compound; symmetry; system; method; remark; result
α-cristobalite SiO2(101) at a coverage of 4.9 NH2 nm⁻²; -; "band of the symmetric N-H stretch of weakly hydrogen-bonded NH2 bonded to Si (the higher in wavenumber of 2 such; 3 modes per cell) at the reacting site before the step N-H* + HfCl4 → N-HfCl3* + HCl, slab model with a cell area of 1.6 nm²"; DFT (PBEsol); "such values missed their lab check in r2SCAN+rVV10; one of several forms of this termination"; intensity-weighted band center in the harmonic approximation 3285 cm⁻¹
amorphous-phase InGaZnO4; -; "O atom (bonded to 1 In, 1 Ga and 1 Zn; 3.10 Å from the defect) at an O vacancy (charge 0; the missing O was bonded to 2 Ga and 1 Zn; nearest metals Ga at 1.3 Å, Zn at 1.9 Å, Ga at 2.5 Å, Ga at 3.1 Å and Zn at 3.4 Å)"; r2SCAN meta-GGA; "not checked against measurements; a learned potential made the glass; with the core hole its sign may differ"; "initial-state O 1s binding energy relative to the average for oxygen in the defect-free film -0.27 eV; O 1s BE shift (initial state only, same atom, defective minus pristine) 0.02 eV"
Ru; P63/mmc, No. 194; interstitial O at the I2 stacking fault on (0001); r2SCAN meta-GGA; not checked against measurements; minimum segregation energy over the fault sites (E_seg < 0 when bound) -1.154 eV